When SnRuSe (#14) is calculated with r2SCAN, the stiffness matrix element C11 is 184 GPa, the stiffness matrix element C12 is 88.8 GPa, the stiffness matrix element C13 is 64.4 GPa, the stiffness matrix element C22 is 205 GPa, the stiffness matrix element C23 is 77.4 GPa and the stiffness matrix element C33 is 164 GPa.

When BaTiP2S8 (#147) is calculated with r2SCAN, the stiffness matrix element C11 is 86.5 GPa, the stiffness matrix element C12 is 17.9 GPa, the stiffness matrix element C13 is 18.4 GPa, the stiffness matrix element C33 is 53.5 GPa, the stiffness matrix element C44 is 22.5 GPa and the stiffness matrix element C14 is 6.2 GPa.

We ran r2SCAN+rVV10 on Sr2GaSnP (#11) and found that its stiffness matrix element C44 is 26.6 GPa, its stiffness matrix element C55 is 18.0 GPa, its stiffness matrix element C66 is 23.0 GPa, its stiffness matrix element C15 is 8.0 GPa, its stiffness matrix element C25 is -1.2 GPa and its stiffness matrix element C35 is 3.7 GPa.

We ran r2SCAN+U on h-MnScO3 and found that its stiffness matrix element C11 is 252 GPa, its stiffness matrix element C12 is 155 GPa, its stiffness matrix element C13 is 128 GPa, its stiffness matrix element C33 is 385 GPa and its stiffness matrix element C44 is 108 GPa.

We ran r2SCAN+rVV10 on AgIr4Te8 (#216) and found that its stiffness matrix element C11 is 80.5 GPa, its stiffness matrix element C12 is 47.7 GPa and its stiffness matrix element C44 is 13.7 GPa.

When ordered CuGaSe1.5S0.5 (#5) is calculated with r2SCAN, the stiffness matrix element C11 is 117 GPa, the stiffness matrix element C12 is 59.3 GPa, the stiffness matrix element C13 is 43.3 GPa, the stiffness matrix element C22 is 101 GPa, the stiffness matrix element C23 is 59.1 GPa and the stiffness matrix element C33 is 118 GPa.

We ran r2SCAN on clinopyroxene CaZnGe2O6 and found that its stiffness matrix element C11 is 204 GPa, its stiffness matrix element C12 is 74.2 GPa, its stiffness matrix element C13 is 77.8 GPa, its stiffness matrix element C22 is 142 GPa, its stiffness matrix element C23 is 74.2 GPa and its stiffness matrix element C33 is 213 GPa.

When Ag3(AsF6)F6 (#2) is calculated with r2SCAN, the stiffness matrix element C44 is 8.1 GPa, the stiffness matrix element C55 is 7.6 GPa, the stiffness matrix element C66 is 18.3 GPa, the stiffness matrix element C14 is 1.0 GPa, the stiffness matrix element C15 is -3.1 GPa and the stiffness matrix element C16 is 0.3 GPa.

When Ca2AuSn2 (#12) is calculated with r2SCAN, the stiffness matrix element C46 is 3.4 GPa.

We ran r2SCAN+U on Sr2NbMoO6 (#12) and found that its stiffness matrix element C11 is 291 GPa, its stiffness matrix element C12 is 90.1 GPa, its stiffness matrix element C13 is 126 GPa, its stiffness matrix element C22 is 277 GPa, its stiffness matrix element C23 is 129 GPa and its stiffness matrix element C33 is 273 GPa.

When YPdSi2 (#62) is calculated with r2SCAN, the stiffness matrix element C44 is 78.6 GPa, the stiffness matrix element C55 is 71.4 GPa and the stiffness matrix element C66 is 79.1 GPa.

When ZrTi4Mn (C2/m) is calculated with r2SCAN, the stiffness matrix element C46 is -9.3 GPa.

When TiGeTe (#129) is calculated with r2SCAN+rVV10, the stiffness matrix element C11 is 187 GPa, the stiffness matrix element C12 is 51.6 GPa, the stiffness matrix element C13 is 30.2 GPa, the stiffness matrix element C33 is 33.7 GPa, the stiffness matrix element C44 is 32.6 GPa and the stiffness matrix element C66 is 83.8 GPa.

We ran r2SCAN on DyAl3(BO3)4 (R32) and found that its stiffness matrix element C11 is 420 GPa, its stiffness matrix element C12 is 214 GPa, its stiffness matrix element C13 is 99.8 GPa, its stiffness matrix element C33 is 277 GPa, its stiffness matrix element C44 is 75.5 GPa and its stiffness matrix element C14 is 25.7 GPa.

When β-ReCl4 is calculated with r2SCAN+rVV10, the stiffness matrix element C44 is 9.5 GPa, the stiffness matrix element C55 is 14.8 GPa, the stiffness matrix element C66 is 9.8 GPa, the stiffness matrix element C15 is -0.8 GPa, the stiffness matrix element C25 is -0.1 GPa and the stiffness matrix element C35 is -1.5 GPa.

When C2H4CdCl2N4 (#14) is calculated with r2SCAN+rVV10, the stiffness matrix element C44 is 14.8 GPa, the stiffness matrix element C55 is 16.8 GPa, the stiffness matrix element C66 is 10.2 GPa, the stiffness matrix element C15 is -4.9 GPa, the stiffness matrix element C25 is -7.2 GPa and the stiffness matrix element C35 is -24.3 GPa.